Calculated properties

PET-OMAD-S (machine-learned potential) run on Al2Ti5 (#12) finished: E_f = -0.26 eV atom⁻¹
DFT-LDA run on Cl6Rb2Se (#225) (remark: doubtful: it includes the strain energy of another functional's geometry) finished: E_f = -1.34 eV atom⁻¹
MACE-MPA-0 (machine-learned potential) run on La2Sn2S3OCl2 (Pm) finished: E_f = -1.79 eV atom⁻¹
r2SCAN meta-GGA run on RhV (#51) finished: E_f = -0.37 eV atom⁻¹
r2SCAN meta-GGA run on Ca3SSe2 (#164) finished: E_f = -2.36 eV atom⁻¹
PET-MAD-S 1.6 (machine-learned potential) run on As5BGa4 (#82) finished: E_f = -0.32 eV atom⁻¹
r2SCAN meta-GGA run on AsCl5Rb2 (#107) finished: E_f = -1.56 eV atom⁻¹
DFT-LDA run on PbFCl-type FLaSe finished: E_f = -3.14 eV atom⁻¹
SOGGA run on Cu3GeS4 (#121) finished: E_f = -0.36 eV atom⁻¹
HSE06 hybrid DFT run on Ta3S (Pm-3n) finished: E_f = 0.01 eV atom⁻¹
DFT (PBEsol) run on AlBi2O6Sc (#146) finished: E_f = -2.29 eV atom⁻¹
rVV10 run on H2IK (#59) finished: E_f = -0.86 eV atom⁻¹
OFR2 run on MoPt5 (#189) finished: E_f = -0.18 eV atom⁻¹
BEEF-vdW run on Ag2Co3Ni (#12) finished: E_f = 0.33 eV atom⁻¹
DFT (PBEsol) run on C2NiSc (#38) finished: E_f = -0.38 eV atom⁻¹
r2SCAN meta-GGA run on C6HfSi2V3 (#156) finished: E_f = -0.05 eV atom⁻¹